r2SCAN+rVV10 predicts that the band of the O-H stretch of OH bonded to Si (2 modes per cell) at the reacting site before the step O-H* + SiMe3(OEt) → O-SiMe2(OEt)* + CH4 on amorphous SiO2 with 4.1 OH per nm² (1.5 nm² cell) (remark: one small patch, and a learned potential made the glass) has an avg. bond length (stretching bonds) of 0.959 Å and a Cartesian force constant of the bonded pair projected onto the bond axis of 50.8 eV/Å².